Calculated properties

lanthanum platinum oxide (La2PtO4) (space group I4/mmm, #139) / DFT (r2SCAN) / real permittivity ε′ at 633 nm: 5.6 / imaginary part of the dielectric constant at a wavelength of 633 nm: 1.2